Calculated properties

| Compound | Space group | System | experiment | Method | Remark | Enthalpy of formation [eV atom⁻¹] |
|---|---|---|---|---|---|---|
| Mg2Co2Ta2O9 | P-3c1 | - | - | PBE+U | - | -2.8 |
| CoNi3Sn4 | R3 | - | - | PBEsol | - | -0.1 |
| SrPbTi2S6 | P4/mmm | - | - | PET-MAD-S 1.6 (machine-learned potential) | - | -1.4 |
| zinc blende MoN | - | - | MoN (phase not stated): formation enthalpy -70 kJ/mol | PBEsol | - | -0.2 |
| Ni2Co5Pt3 | P3m1 | - | - | PBEsol | - | 0.1 |
| CsYCrO4 | Pbcm | - | - | PBE+U | - | -2.7 |
| BaCaRu2O6 | Imm2 | - | - | MACE-MPA-0 (machine-learned potential) | - | -1.9 |
| HfTaN2 | P4/nmm | - | - | PET-MAD-S 1.6 (machine-learned potential) | - | -1.5 |
| Pt4GeSi3 | Pm | - | - | r2SCAN+rVV10 | doubtful: it includes the strain energy of another functional's geometry | -0.6 |
| Ni3Cd3AlAs | Pmm2 | - | - | SevenNet-0 (machine-learned potential) | - | 0.0 |
| ZrS2 | - | free-standing 2D crystal | - | PBE | - | -1.6 |
| Pt2SSe3 | Cm | - | - | rev-vdW-DF2 | - | -0.4 |
| ordered Sr0.5Ca0.5F2 | P4/mmm | - | - | rSCAN | doubtful: it includes the strain energy of another functional's geometry | -4.2 |
| Heusler LiNi2Sn | - | - | - | MACE-MPA-0 (machine-learned potential) | - | -0.3 |
| NbMoSSe3 | P3m1 | - | - | PBE+D3(BJ) | - | -0.8 |
| W2S3Se | P3m1 | - | - | r2SCAN | doubtful: it includes the strain energy of another functional's geometry | -0.8 |